{"compound": "Ti5C4O", "space_group": "R-3m", "system": "substitutional N impurity at the C site (site 1 of 2), 1/16 substitution", "method": "r2SCAN+rVV10", "near-Fermi-level density of states (DOS, window half-width ≈ 0.4 eV) [states/eV per atom]": 0.376}
{"compound": "barium hafnium arsenide BaHfAs2", "space_group": "R-3m", "system": "(11-20) slab, 10.0 Å thin film", "method": "DFT (LDA)", "electron work function [eV]": 3.60}
{"compound": "rubidium palladium selenide Rb2PdSe2", "space_group": "Immm", "method": "revTPSS", "remark": "doubtful: it includes the strain energy of another functional's geometry", "formation enthalpy [eV atom⁻¹]": -0.89}
{"compound": "intermetallic Ti6Ru7Al16", "space_group": "Fm-3m", "system": "neutral Al vacancy (13-fold site), 29-atom supercell", "method": "DFT-r2SCAN", "near-Fermi-level density of states (DOS, window half-width ≈ 0.4 eV) [states/eV per atom]": 0.560}
{"compound": "hafnium tantalum molybdenum silicide Hf2TaMoSi2", "space_group": "Pmn2_1", "method": "DFT-PBEsol", "volume [A^3/atom]": 16.7}
{"compound": "NiAgCu2Al6", "space_group": "P3m1", "method": "DFT-r2SCAN", "near-Fermi-level density of states (DOS, window half-width ≈ 0.2 eV) [states/eV per atom]": 0.248}
{"compound": "Zr3TiNb2Sb2", "space_group": "I4mm", "method": "DFT-PBEsol", "formation enthalpy [eV atom⁻¹]": -0.41}
{"compound": "tantalum vanadium carbide Ta3V2C5", "space_group": "I4/mmm", "system": "(110) slab, 6.5 Å thin film", "method": "DFT-PBEsol", "electron work function [eV]": 3.74}
{"compound": "InAl3P2Sb2(11-20)", "space_group": "P3m1", "system": "6.3 Å thin film", "method": "SCAN+rVV10", "ionization energy [eV]": 5.36}
{"compound": "double perovskite In2MnNiO6(010)", "system": "8.0 Å thin film", "method": "PBEsol+U", "largest atomic spin magnetic moment [Bohr magnetons]": 3.028}
{"compound": "Ga2AlN2P", "space_group": "Imm2", "method": "GAM", "remark": "doubtful", "mean clamped-ion dielectric constant": 6.961, "directionally averaged long-wavelength refractive index": 2.638}
{"compound": "In3GaTe3S", "space_group": "Cm", "system": "neutral Ga antisite on the S site, 32-atom supercell", "method": "DFT-r2SCAN", "mean radial displacement of the defect's first coordination shell (positive outward) [angstrom]": -0.157, "maximum host-atom displacement [angstrom]": 1.521}
{"compound": "Sc3AlN2", "space_group": "P63/mmc", "system": "O substituting for N, 1 in 16", "method": "r2SCAN+rVV10", "near-Fermi-level density of states (DOS, window half-width ≈ 0.4 eV) [states/eV per atom]": 0.323}
{"compound": "intermetallic HfTiCr4", "space_group": "F-43m", "system": "neutral Cr antisite on the Ti site, 24-atom supercell", "method": "DFT-r2SCAN", "mean radial displacement of the defect's first coordination shell (positive outward) [angstrom]": -0.014, "maximum host-atom displacement [angstrom]": 0.016}
{"compound": "intermetallic Nb2Cr3Mo", "space_group": "R-3m", "method": "PET-OMat-S (machine-learned potential)", "formation enthalpy [eV atom⁻¹]": 0.00}
{"compound": "intermetallic ScIr2In", "space_group": "Fm-3m", "system": "substitutional Mg impurity at the In site, 1/8 substitution", "method": "r2SCAN+SOC", "near-Fermi-level density of states (DOS, window half-width ≈ 0.4 eV) [states/eV per atom]": 0.161}